First-principles data

C4H14Br2N2O (space group C2/c, #15) / HSE / calculated bandgap energy 6.0 eV
Li2SnS3 (space group C2/c) / r²SCAN / DOS effective mass md* of the conduction band 1.2 m₀ / Nc at 300 K 3.3e+19 cm⁻³ / energy offset of the second conduction band from the first 0.36 eV / hole mass 0.96 m₀ / mdh* 4.9 m₀ / effective density of states in the valence band at 300 K 2.8e+20 cm⁻³
ScCoNiZn (space group F-43m) / r²SCAN / Sc 3d electron count per atom (filled states) 2.2 / occupied Sc 3d band center relative to the Fermi level -2.06 eV / Co 3d electron count per atom (filled states) 8.0 / occupied Co 3d band center relative to the Fermi level -1.57 eV / Ni 3d electron count per atom (filled states) 8.9 / occupied Ni 3d band center relative to the Fermi level -1.87 eV
C18H14N4OS (space group P21) / r2SCAN+rVV10 / ⟨q_Bader⟩(C) 0.24 e / ⟨q_Bader⟩(H) 0.08 e / ⟨q_Bader⟩(O) -1.22 e / ⟨q_Bader⟩(N) -1.09 e / ⟨q_Bader⟩(S) 0.10 e
Y2MgRu2 (space group Immm, #71) / r²SCAN / plasma frequency ωp 3.52 eV / square root of the mean-square Fermi velocity 3.86 ×10⁵ m/s / electrical resistivity times electron MFP 16.5 ×10⁻¹⁶ Ω m² / minimum plasma energy ħω_p 2.89 eV / ħω_p (max) 4.45 eV / best-axis ρλ 11.0 ×10⁻¹⁶ Ω m²
Rh5Pt6Cu (space group Immm, #71) / r²SCAN / Pt spin moment magnitude (with SOC) 0.18 μB / total ms (with SOC) 3.15 μB per formula unit
Ca2LaGeN (space group P4/mmm, #123) / r²SCAN / ε2^inter(3 eV) 13 / ε2^inter(5 eV) 6.9
Hf2ZrN (space group Pnna, #52) / r²SCAN / size of the Zr NMR quadrupolar coupling CQ 38.2 MHz / highest NQR transition frequency for Zr 10.8 MHz / Vzz(N) -0.39 ×10²¹ V/m² / EFG asymmetry parameter η at the N site 0.03 / size of the N NMR quadrupolar coupling CQ 0.194 MHz / highest NQR transition frequency for N 0.147 MHz
Sr2GeS4 (space group Pnma, #62) / r2SCAN+rVV10 shifted to the HSE06 gap / direct absorption onset at α = 1 μm⁻¹ 4.03 eV / calculated absorption threshold measured from the band-gap energy 0.30 eV / direct absorption onset at α = 10 μm⁻¹ 4.24 eV / linear absorption coefficient (direct transitions, 589 nm) 0.00 per μm / ideal solar cell efficiency for a 0.5 μm thick absorber with direct absorption only 0.1 %
Pd5Cu6Au (space group Immm) / r²SCAN / ε2^inter(3 eV) 9.6 / ε2^inter(5 eV) 5.8
Na5MnO4 (space group Pmn2_1, #31) / r2SCAN+U / 11 component of the elastic stiffness tensor in Voigt notation 111 GPa / 12 component of the elastic stiffness tensor in Voigt notation 42.2 GPa / 13 component of the elastic stiffness tensor in Voigt notation 32.5 GPa / 22 component of the elastic stiffness tensor in Voigt notation 108 GPa / 23 component of the elastic stiffness tensor in Voigt notation 40.6 GPa / 33 component of the elastic stiffness tensor in Voigt notation 88.3 GPa
HfNiSb (space group P-6m2, #187) / r²SCAN / ε2^inter(3 eV) 13 / ε2^inter(5 eV) 10
Sc4Ru3Ga (space group R-3m, #166) / r²SCAN / ε2^inter(3 eV) 13 / ε2^inter(5 eV) 11
Pd3CrS4 (space group P-43m, #215) / r²SCAN / Pd 4d partial density of states at the Fermi level per eV per Pd atom 0.71 / Cr 3d partial density of states at the Fermi level per eV per Cr atom 0.44 / S 3p partial density of states at the Fermi level per eV per S atom 0.59
Pd8Ag (space group I4/mmm) / r²SCAN / Pd–Pd nearest-neighbor distance 2.77 Å / shortest Pd–Ag distance 2.78 Å
HfZrFeCu (space group F-43m, #216) / r²SCAN / ε′(633 nm) 0.32 / ε″(633 nm) 16
Sr2Pd3Si5 (space group Ibam, #72) / r²SCAN / bulk elastic modulus 102 GPa
PaAsS4 (space group C2, #5) / r2SCAN+rVV10 / Vzz(Pa) 31.9 ×10²¹ V/m² / EFG asymmetry parameter η at the Pa site 0.21 / Vzz(As) 11.9 ×10²¹ V/m² / EFG asymmetry parameter η at the As site 0.72 / size of the As NMR quadrupolar coupling CQ 89.6 MHz / highest NQR transition frequency for As 48.5 MHz
La14Co3Au6 (space group P3m1) / r²SCAN / shortest La–Co distance 2.32 Å / shortest La–Au distance 2.98 Å
Sc(ClO4)2(OH)·H2O (space group P21/c) / r2SCAN+rVV10 / energy spacing of the two uppermost valence bands 0.00 eV
K8As2Te (space group Immm, #71) / r2SCAN+rVV10 / shortest K–As distance 3.37 Å / K–K nearest-neighbor distance 3.40 Å / shortest K–Te distance 3.52 Å
TaNb2Ir (space group P4_2/mmc, #131) / r²SCAN / ⟨q_Bader⟩(Ta) 0.72 e / ⟨q_Bader⟩(Nb) 0.78 e / ⟨q_Bader⟩(Ir) -2.29 e
Y2IrSb (space group Amm2) / r²SCAN / ⟨q_Bader⟩(Y) 1.68 e / ⟨q_Bader⟩(Ir) -1.96 e / ⟨q_Bader⟩(Sb) -1.40 e
SeBrCl3 (space group Cc, #9) / r2SCAN+rVV10 / energy spacing of the two uppermost valence bands 0.09 eV